DFT results

formula  symmetry  system  functional  remark  result
α-Ga2O3  R-3c  V substituting for Ga, 1 in 16  DFT (r2SCAN)  -  lattice constant a 4.991 Å; lattice constant c 13.46 Å; mean distance from the doped site to its 6 nearest neighbours 2.018 Å; change in volume per atom 0.406 %
fluorite CeO2(111) slab  -  d_slab = 9.3 Å  hybrid DFT (HSE06)  -  mean distance to the nearest neighbour 2.303 Å; distance between the film's outermost nuclei 7.682 Å; shortest distance between two atoms 2.293 Å
Heusler LiNi2Ge  -  substitutional gold on the nickel site, substituted fraction x = 1/16  DFT (r2SCAN)  -  lattice constant a 5.667 Å; mean distance from the doped site to its 8 nearest neighbours 2.544 Å; change in volume per atom 2.697 %
Mg4AgIn5  -  thin (110)-oriented layer, around 9 angstroms thick, outermost indium swapped out for tin  TM  -  density of states within about 0.2 eV of the Fermi level 0.383 states/eV per atom
K2MoO3S  P-1  substitutional fluorine on the sulfur site, substituted fraction x = 1/4  r2SCAN+D3(BJ)  -  calculated widest gap near the Fermi level 2.518 eV; calculated gap between filled and empty levels 0.983 eV
AgBO2(110) slab  I-42d  d_slab = 14.8 Å  DFT (r2SCAN)  -  ionization energy 5.9 eV
TaCrGaC(11-20) slab  P-3m1  d_slab = 6.0 Å  DFT (PBEsol)  -  net magnetic moment 0.3 μB/atom
Ti3Bi  Pm-3n  substitutional magnesium on the bismuth site, substituted fraction x = 1/8  SCAN  doubtful: it includes the strain energy of another functional's geometry  substitution energy 1.7 eV